r²SCAN run on RbPbSbCl6 in P312, trigonal, under 1 GPa finished: lowest optical phonon at the zone centre (negative if imaginary) = -42.06 cm⁻¹, mean electronic relative permittivity = 3.282, long-wavelength refractive index (mean over directions) = 1.812, birefringence (extraordinary less ordinary index) = -0.159
PBEsol run on intermetallic HfZr2 in P6/mmm, hexagonal, -0.5% (0001) biaxial strain finished: volume = 22 Å³/atom